DFT results

formula  space group  system  method  remark  result
Cd3STe2  #119  (100) in-plane biaxial strain of -1%  r2SCAN  -  E(ε) − E(0) 1.657 meV per atom; mean in-plane stress (negative in compression) -0.703 GPa
BeBrCl  #46  +2% [001] uniaxial strain  PBE+D3(BJ)  -  E(ε) − E(0) 0.220 meV per atom; axial stress under uniaxial loading (tensile positive) 0.190 GPa
Fe2Co3Ni3  #115  (001) in-plane biaxial strain of +0.75%  MACE-MPA-0 (machine-learned potential)  -  E(ε) − E(0) 0.716 meV per atom; mean in-plane stress (negative in compression) 1.343 GPa
Ti4PtNi3Si4  #6  biaxially strained by +2.4% in the (001) plane, cell otherwise fixed  r2SCAN  -  E(ε) − E(0) 19.48 meV per atom; mean in-plane stress (negative in compression) 9.169 GPa
ordered AlAs0.25P0.75  #215  (111) in-plane biaxial strain of +1.5%  PBEsol  -  E(ε) − E(0) 5.086 meV per atom; mean in-plane stress (negative in compression) 2.567 GPa
Zn3SSeTe  Cm  -1.6% uniaxial strain along [010]  MACE-MPA-0 (machine-learned potential)  -  E(ε) − E(0) 1.327 meV per atom; axial stress under uniaxial loading (tensile positive) -1.101 GPa
Cr2O3  R-3c  -2% biaxial strain in the (10-10) plane  MACE-MPA-0 (machine-learned potential)  -  E(ε) − E(0) 8.848 meV per atom; mean in-plane stress (negative in compression) -7.064 GPa
ordered Mg0.5Zn0.5O  #12  +1% [001] uniaxial strain  PBEsol  -  E(ε) − E(0) 0.662 meV per atom; axial stress under uniaxial loading (tensile positive) 2.409 GPa
PbSnSeTe  #123  (001) in-plane biaxial strain of +3%  LDA  -  E(ε) − E(0) 21.75 meV per atom; mean in-plane stress (negative in compression) 3.675 GPa
ordered In0.875Al0.125P0.375Sb0.625  #156  (0001) in-plane biaxial strain of +2.4%  vdW-DF2  -  E(ε) − E(0) 8.725 meV per atom; mean in-plane stress (negative in compression) 1.560 GPa
half-Heusler LuNiSb  #216  biaxially strained by +3.6% in the (111) plane, cell otherwise fixed  LDA  -  E(ε) − E(0) 36.35 meV per atom; mean in-plane stress (negative in compression) 8.394 GPa
MnFeCo2Ni4  #12  uniaxial ε_[001] = -3.6%, ε⊥ = 0  MEAM (force field)  -  E(ε) − E(0) 15.88 meV per atom; axial stress under uniaxial loading (tensile positive) -13.34 GPa
SiGe  Pmm2  +3% biaxial strain in the (001) plane, other dimensions held  r2SCAN  -  E(ε) − E(0) 22.87 meV per atom; mean in-plane stress (negative in compression) 5.269 GPa
zinc-blende indium(III) phosphide  #216  biaxially strained by +2% in the (001) plane, cell otherwise fixed  PBEsol  -  E(ε) − E(0) 8.064 meV per atom; mean in-plane stress (negative in compression) 2.743 GPa
B2 VRu  Pm-3m  -1% biaxial strain in the (001) plane  SevenNet-l3i5 (machine-learned potential)  -  E(ε) − E(0) 2.072 meV per atom; mean in-plane stress (negative in compression) -2.381 GPa
Hf2ZrNbO8  #25  (001) in-plane biaxial strain of +2%  PBE  -  E(ε) − E(0) 14.76 meV per atom; mean in-plane stress (negative in compression) 10.56 GPa
Ge2SbAsTe5  #156  (0001) in-plane biaxial strain of +0.8%  rev-vdW-DF2  -  E(ε) − E(0) 0.937 meV per atom; mean in-plane stress (negative in compression) 0.649 GPa
HfSnO4  #65  uniaxial ε_[100] = +3%, ε⊥ = 0  PET-MAD-S 1.6 (machine-learned potential)  -  E(ε) − E(0) 13.27 meV per atom; axial stress under uniaxial loading (tensile positive) 11.04 GPa
CoNi3Ge2Si2  #6  (001) in-plane biaxial strain of +0.75%  PET-OMat-S (machine-learned potential)  -  E(ε) − E(0) 1.036 meV per atom; mean in-plane stress (negative in compression) 1.709 GPa
Al3GaN4  Pm-3m  +0.75% biaxial strain in the (001) plane  MACE-MPA-0+D3(BJ) (machine-learned potential)  -  E(ε) − E(0) 1.252 meV per atom; mean in-plane stress (negative in compression) 3.053 GPa
W2MoO9  #65  -1% [010] uniaxial strain  PBEsol  -  E(ε) − E(0) 1.829 meV per atom; axial stress under uniaxial loading (tensile positive) -3.571 GPa
CuZr2  #12  biaxially strained by -3.6% in the (010) plane, cell otherwise fixed  PET-OMAD-S (machine-learned potential)  -  E(ε) − E(0) 39.23 meV per atom; mean in-plane stress (negative in compression) -10.04 GPa
Al2PAs  R3m  -3.6% biaxial strain in the (11-20) plane, other dimensions held  PBEsol  -  E(ε) − E(0) 36.10 meV per atom; mean in-plane stress (negative in compression) -7.857 GPa
sulphur (S)  #221  +1% [111] uniaxial strain  AM05  doubtful: the k-mesh, or the interpolation on it, may be too coarse  E(ε) − E(0) -0.390 meV per atom; axial stress under uniaxial loading (tensile positive) -0.230 GPa
CaCuP  #194  (0001) in-plane biaxial strain of -0.75%  PET-MAD-S 1.6 (machine-learned potential)  -  E(ε) − E(0) 1.321 meV per atom; mean in-plane stress (negative in compression) -1.553 GPa
InB2N3  -  nanosheet, uniaxial strain of +1.5% in the sheet plane, transverse to the shortest primitive vector  LDA  -  E(ε) − E(0) 4.051 meV per atom; σ2D (uniaxial, tensile positive) 2.540 N/m
ordered Ge0.125Si0.875  #215  (001) in-plane biaxial strain of -3.6%  r2SCAN  -  E(ε) − E(0) 31.71 meV per atom; mean in-plane stress (negative in compression) -7.215 GPa
GeSi2N4  #6  -2% [010] uniaxial strain  GFN1-xTB (tight binding)  -  E(ε) − E(0) 4.549 meV per atom; axial stress under uniaxial loading (tensile positive) -6.239 GPa
Ti2IrPdSi4  #6  +1.5% [010] uniaxial strain  PET-OMat-S (machine-learned potential)  -  E(ε) − E(0) 1.038 meV per atom; axial stress under uniaxial loading (tensile positive) 1.489 GPa
ordered In0.4Ga0.6P0.8As0.2  #44  biaxially strained by +1.6% in the (010) plane, cell otherwise fixed  GFN1-xTB (tight binding)  -  E(ε) − E(0) 6.020 meV per atom; mean in-plane stress (negative in compression) 2.446 GPa
ScCu2InO4  P-3m1  +2% biaxial strain in the (0001) plane  MACE-MPA-0 (machine-learned potential)  -  E(ε) − E(0) 6.434 meV per atom; mean in-plane stress (negative in compression) 3.605 GPa
SnO  -  sheet, +2% biaxial strain in its plane  PET-OMAD-S (machine-learned potential)  -  E(ε) − E(0) 6.745 meV per atom; average in-plane stress (tensile positive) 1.434 N/m